| formula | system | method | remark | result |
|---|---|---|---|---|
| low-density amorphous InGaZnO4 (4.75 g/cm³) | O atom (bonded to 3 In and 1 Ga; 3.16 Å from the defect) at interstitial H (charge -1; as a hydroxyl; nearest metals In at 2.5 Å, Zn at 2.6 Å, In at 2.8 Å, Zn at 2.8 Å and Zn at 2.8 Å) | r²SCAN | not checked against measurements; a learned potential made the glass; metals trap two of the electrons, and in HSE06 such forms are almost never as stable as charge +1; includes a lasting rearrangement of the glass; without the cell's charged background, about 0.2 eV higher per unit of positive charge; with the core hole its sign may differ | initial-state O 1s core-level binding energy shift relative to the O average in the defect-free film 0.56 eV; initial-state O 1s core-level binding energy shift relative to the same atom in the defect-free structure 0.57 eV |
| amorphous InGaZnO_x (In/Ga/Zn molar ratio 2/1/1) | O atom (bonded to 1 In and 2 Ga; 3.83 Å from the defect) at an O vacancy holding one H (charge +1; as H on metal; the missing O was bonded to 2 Ga and 1 Zn; nearest metals Ga at 1.9 Å, Zn at 1.9 Å, Ga at 2.4 Å, Ga at 2.4 Å and Ga at 3.4 Å) | r²SCAN | not checked against measurements; a learned potential made the glass; without the cell's charged background, about 0.2 eV higher per unit of positive charge; with the core hole its sign may differ | initial-state O 1s core-level binding energy shift relative to the O average in the defect-free film -0.41 eV; initial-state O 1s core-level binding energy shift relative to the same atom in the defect-free structure 0.04 eV |
| amorphous In-Ga-Zn oxide (In:Ga:Zn = 5:1:3) | O atom (bonded to 4 In; 3.83 Å from the defect) at interstitial H (charge +1; as a hydroxyl; nearest metals Zn at 2.3 Å, In at 2.6 Å, In at 2.7 Å, In at 2.7 Å and Zn at 3.0 Å) | r²SCAN | not checked against measurements; a learned potential made the glass; without the cell's charged background, about 0.2 eV higher per unit of positive charge; with the core hole its sign may differ | initial-state O 1s core-level binding energy shift relative to the O average in the defect-free film 0.54 eV; initial-state O 1s core-level binding energy shift relative to the same atom in the defect-free structure 0.14 eV |
| glassy In2O3 | O atom (bonded to 4 In; 3.24 Å from the defect) at an O vacancy (charge 0; the missing O was bonded to 4 In; nearest metals In at 1.6 Å, In at 2.1 Å, In at 2.1 Å and In at 2.7 Å) | r²SCAN | not checked against measurements; a learned potential made the glass; it may ionize in a larger cell; with the core hole its sign may differ | initial-state O 1s core-level binding energy shift relative to the O average in the defect-free film 0.27 eV; initial-state O 1s core-level binding energy shift relative to the same atom in the defect-free structure 0.04 eV |
| non-crystalline In-Zn oxide of metal composition In:Zn = 1:5 | O atom (bonded to 3 In and 1 Zn; 3.80 Å from the defect) at interstitial H (charge +1; as a hydroxyl; nearest metals Zn at 2.4 Å, Zn at 2.5 Å, Zn at 2.6 Å, Zn at 2.6 Å and Zn at 2.7 Å) | r²SCAN | not checked against measurements; a learned potential made the glass; includes a lasting rearrangement of the glass; without the cell's charged background, about 0.2 eV higher per unit of positive charge; with the core hole its sign may differ | initial-state O 1s core-level binding energy shift relative to the O average in the defect-free film 0.33 eV; initial-state O 1s core-level binding energy shift relative to the same atom in the defect-free structure -0.14 eV |
| non-crystalline In-Ga oxide of metal composition In:Ga = 3:1 | O atom (bonded to 2 In and 1 Ga; 3.47 Å from the defect) at an O vacancy (charge +2; the missing O was bonded to 2 In and 1 Ga; nearest metals In at 2.5 Å, In at 2.6 Å, Ga at 2.9 Å, Ga at 3.1 Å and In at 3.5 Å) | r²SCAN | not checked against measurements; a learned potential made the glass; without the cell's charged background, about 0.2 eV higher per unit of positive charge; with the core hole its sign may differ | initial-state O 1s core-level binding energy shift relative to the O average in the defect-free film 0.24 eV; initial-state O 1s core-level binding energy shift relative to the same atom in the defect-free structure 0.04 eV |
| amorphous InGaZnO_x (In/Ga/Zn molar ratio 3/1/1) | O atom (bonded to 2 In and 1 Zn; 2.76 Å from the defect) at an O vacancy (charge 0; the missing O was bonded to 2 In and 2 Zn; nearest metals In at 1.8 Å, Zn at 2.0 Å, Zn at 2.1 Å, In at 2.4 Å and Zn at 3.2 Å) | r²SCAN | not checked against measurements; a learned potential made the glass; with the core hole its sign may differ | initial-state O 1s core-level binding energy shift relative to the O average in the defect-free film -0.40 eV; initial-state O 1s core-level binding energy shift relative to the same atom in the defect-free structure 0.14 eV |
| amorphous Ga-Zn oxide (Ga:Zn = 1:1) | O atom (bonded to 4 Zn; 3.02 Å from the defect) at interstitial H (charge +1; as a hydroxyl; nearest metals Zn at 2.4 Å, Zn at 2.4 Å, Zn at 2.5 Å, Ga at 2.6 Å and Ga at 2.7 Å) | r²SCAN | not checked against measurements; a learned potential made the glass; includes a lasting rearrangement of the glass; without the cell's charged background, about 0.2 eV higher per unit of positive charge; with the core hole its sign may differ | initial-state O 1s core-level binding energy shift relative to the O average in the defect-free film -0.42 eV; initial-state O 1s core-level binding energy shift relative to the same atom in the defect-free structure -0.11 eV |
| amorphous InGaZnO_x (In/Ga/Zn molar ratio 1/1/4) | O atom (bonded to 1 In and 3 Zn; 3.97 Å from the defect) at an O vacancy (charge 0; the missing O was bonded to 1 In, 1 Ga and 1 Zn; nearest metals Ga at 1.4 Å, In at 1.8 Å, Zn at 2.5 Å, In at 3.5 Å and In at 3.5 Å) | r²SCAN | not checked against measurements; a learned potential made the glass; with the core hole its sign may differ | initial-state O 1s core-level binding energy shift relative to the O average in the defect-free film -0.03 eV; initial-state O 1s core-level binding energy shift relative to the same atom in the defect-free structure -0.07 eV |
| amorphous InGaZnO_x (In/Ga/Zn molar ratio 10/1/1) | O atom (bonded to 3 In and 1 Ga; to 2 In and 1 Ga without the defect; 2.93 Å from the defect) at interstitial H (charge -1; as H on metal; nearest metals In at 1.8 Å, In at 1.9 Å, Ga at 3.1 Å, Ga at 3.3 Å and In at 3.3 Å) | r²SCAN | not checked against measurements; a learned potential made the glass; usually not the lowest form at this charge; includes a lasting rearrangement of the glass; without the cell's charged background, about 0.2 eV higher per unit of positive charge; with the core hole its sign may differ | initial-state O 1s core-level binding energy shift relative to the O average in the defect-free film -0.06 eV; initial-state O 1s core-level binding energy shift relative to the same atom in the defect-free structure 0.36 eV |
| non-crystalline In-Ga oxide of metal composition In:Ga = 1:1 | O atom (bonded to 3 In; to 4 In without the defect; 2.58 Å from the defect) at an O vacancy holding one H (charge +1; as H on metal; the missing O was bonded to 4 In; nearest metals In at 2.2 Å, In at 2.3 Å, In at 2.4 Å, In at 2.5 Å and In at 3.7 Å) | r²SCAN | not checked against measurements; a learned potential made the glass; without the cell's charged background, about 0.2 eV higher per unit of positive charge; with the core hole its sign may differ | initial-state O 1s core-level binding energy shift relative to the O average in the defect-free film -0.38 eV; initial-state O 1s core-level binding energy shift relative to the same atom in the defect-free structure -0.40 eV |
| non-crystalline In-Ga oxide of metal composition In:Ga = 1:2 | O atom (neighbours Ga at 1.98 Å (which has 5 O), In at 2.13 Å (5 O), Ga at 2.14 Å (6 O), In at 2.22 Å (6 O)), no defects, quench #2 | r²SCAN | not checked against measurements; a learned potential made the glass | initial-state O 1s core-level binding energy shift relative to the O average in the defect-free film 0.20 eV |
| amorphous InGaZnO_x (In/Ga/Zn molar ratio 3/1/2) | O atom (bonded to 3 In; 3.96 Å from the defect) at interstitial H (charge +1; as a hydroxyl; nearest metals In at 2.6 Å, In at 2.7 Å, Ga at 2.9 Å, In at 3.0 Å and Ga at 3.1 Å) | r²SCAN | not checked against measurements; a learned potential made the glass; without the cell's charged background, about 0.2 eV higher per unit of positive charge; with the core hole its sign may differ | initial-state O 1s core-level binding energy shift relative to the O average in the defect-free film -0.26 eV; initial-state O 1s core-level binding energy shift relative to the same atom in the defect-free structure 0.18 eV |
| amorphous InGaZnO_x (In/Ga/Zn molar ratio 2/2/1) | O atom (bonded to 4 In; 2.64 Å from the defect) at interstitial H (charge +1; as a hydroxyl; nearest metals In at 2.3 Å, In at 2.6 Å, In at 2.7 Å, In at 2.7 Å and Ga at 3.0 Å) | r²SCAN | not checked against measurements; a learned potential made the glass; includes a lasting rearrangement of the glass; without the cell's charged background, about 0.2 eV higher per unit of positive charge; with the core hole its sign may differ | initial-state O 1s core-level binding energy shift relative to the O average in the defect-free film -0.13 eV; initial-state O 1s core-level binding energy shift relative to the same atom in the defect-free structure -0.03 eV |
| amorphous InGaZnO_x (In/Ga/Zn molar ratio 1/1/2) | O atom (bonded to 3 In and 1 Zn; 2.93 Å from the defect) at interstitial H (charge -1; as H on metal; nearest metals Zn at 1.7 Å, Zn at 1.9 Å, In at 2.2 Å, Zn at 2.7 Å and Ga at 3.5 Å) | r²SCAN | not checked against measurements; a learned potential made the glass; usually not the lowest form at this charge; without the cell's charged background, about 0.2 eV higher per unit of positive charge; with the core hole its sign may differ | initial-state O 1s core-level binding energy shift relative to the O average in the defect-free film -0.05 eV; initial-state O 1s core-level binding energy shift relative to the same atom in the defect-free structure -0.29 eV |
| amorphous InGaZnO_x (In/Ga/Zn molar ratio 4/2/3) | O atom (bonded to 3 In and 1 Ga; 2.77 Å from the defect) at an O vacancy holding two H (charge 0; as two H on metals; the missing O was bonded to 4 In; nearest metals In at 2.1 Å, In at 2.2 Å, In at 2.6 Å, In at 2.6 Å and In at 3.3 Å) | r²SCAN | not checked against measurements; a learned potential made the glass; with the core hole its sign may differ | initial-state O 1s core-level binding energy shift relative to the O average in the defect-free film -0.31 eV; initial-state O 1s core-level binding energy shift relative to the same atom in the defect-free structure 0.09 eV |
| amorphous InGaZnO_x (In/Ga/Zn molar ratio 1/2/1) | O atom (bonded to 2 In, 1 Ga and 1 Zn; 2.93 Å from the defect) at an O vacancy holding one H (charge +1; as H on metal; the missing O was bonded to 1 Ga and 3 Zn; nearest metals Zn at 1.7 Å, Zn at 1.9 Å, Zn at 2.1 Å, Ga at 2.7 Å and In at 3.5 Å) | r²SCAN | not checked against measurements; a learned potential made the glass; without the cell's charged background, about 0.2 eV higher per unit of positive charge; with the core hole its sign may differ | initial-state O 1s core-level binding energy shift relative to the O average in the defect-free film -0.09 eV; initial-state O 1s core-level binding energy shift relative to the same atom in the defect-free structure 0.18 eV |
| amorphous In-Zn oxide (In:Zn = 5:1) | O atom (of a hydroxyl; neighbours In at 2.27 Å (which has 5 O), In at 2.39 Å (6 O), In at 2.43 Å (6 O); H at 0.976 Å; 0.98 Å from the defect) at interstitial H (charge +1; as a hydroxyl; nearest metals In at 2.4 Å, In at 2.5 Å, In at 2.6 Å, In at 2.8 Å and In at 3.3 Å) | r²SCAN | not checked against measurements; a learned potential made the glass; without the cell's charged background, about 0.2 eV higher per unit of positive charge; with the core hole its sign may differ | initial-state O 1s core-level binding energy shift relative to the O average in the defect-free film 0.63 eV; initial-state O 1s core-level binding energy shift relative to the same atom in the defect-free structure 1.12 eV |
| amorphous InGaZnO_x (In/Ga/Zn molar ratio 1/3/2) | O atom (bonded to 1 In and 2 Zn; 4.00 Å from the defect) at interstitial H (charge +1; as a hydroxyl; nearest metals Ga at 2.5 Å, In at 2.6 Å, Zn at 2.7 Å, Ga at 2.9 Å and Ga at 3.3 Å) | r²SCAN | not checked against measurements; a learned potential made the glass; without the cell's charged background, about 0.2 eV higher per unit of positive charge; with the core hole its sign may differ | initial-state O 1s core-level binding energy shift relative to the O average in the defect-free film -0.92 eV; initial-state O 1s core-level binding energy shift relative to the same atom in the defect-free structure 0.04 eV |
| amorphous In-Ga-Zn oxide (In:Ga:Zn = 1:3:6) | O atom (bonded to 1 In, 1 Ga and 2 Zn; 2.48 Å from the defect) at interstitial H (charge -1; as H on metal; nearest metals Ga at 1.6 Å, Zn at 1.9 Å, Ga at 2.5 Å, Zn at 3.2 Å and Zn at 3.5 Å) | r²SCAN | not checked against measurements; a learned potential made the glass; usually not the lowest form at this charge; without the cell's charged background, about 0.2 eV higher per unit of positive charge; with the core hole its sign may differ | initial-state O 1s core-level binding energy shift relative to the O average in the defect-free film -0.03 eV; initial-state O 1s core-level binding energy shift relative to the same atom in the defect-free structure -0.24 eV |
| non-crystalline In-Zn oxide of metal composition In:Zn = 1:3 | O atom (bonded to 3 In and 1 Zn; 2.54 Å from the defect) at interstitial H (charge -1; as H on metal; nearest metals Zn at 1.6 Å, Zn at 1.7 Å, In at 2.7 Å, Zn at 2.7 Å and In at 2.8 Å) | r²SCAN | not checked against measurements; a learned potential made the glass; usually not the lowest form at this charge; without the cell's charged background, about 0.2 eV higher per unit of positive charge; with the core hole its sign may differ | initial-state O 1s core-level binding energy shift relative to the O average in the defect-free film 0.34 eV; initial-state O 1s core-level binding energy shift relative to the same atom in the defect-free structure -0.36 eV |
| non-crystalline Ga-Zn oxide of metal composition Ga:Zn = 1:2 | O atom (bonded to 1 Ga and 3 Zn; 2.81 Å from the defect) at interstitial H (charge +1; as a hydroxyl; nearest metals Zn at 2.5 Å, Zn at 2.5 Å, Zn at 2.7 Å, Zn at 2.9 Å and Zn at 3.2 Å) | r²SCAN | not checked against measurements; a learned potential made the glass; includes a lasting rearrangement of the glass; without the cell's charged background, about 0.2 eV higher per unit of positive charge; with the core hole its sign may differ | initial-state O 1s core-level binding energy shift relative to the O average in the defect-free film -0.07 eV; initial-state O 1s core-level binding energy shift relative to the same atom in the defect-free structure 0.00 eV |
| non-crystalline Ga-Zn oxide of metal composition Ga:Zn = 1:5 | O atom (bonded to 4 Zn; 2.79 Å from the defect) at an O vacancy holding two H (charge 0; as two H on metals; the missing O was bonded to 4 Zn; nearest metals Zn at 1.7 Å, Zn at 1.8 Å, Zn at 2.8 Å, Zn at 2.9 Å and Zn at 3.7 Å) | r²SCAN | not checked against measurements; a learned potential made the glass; with the core hole its sign may differ | initial-state O 1s core-level binding energy shift relative to the O average in the defect-free film 0.55 eV; initial-state O 1s core-level binding energy shift relative to the same atom in the defect-free structure 0.38 eV |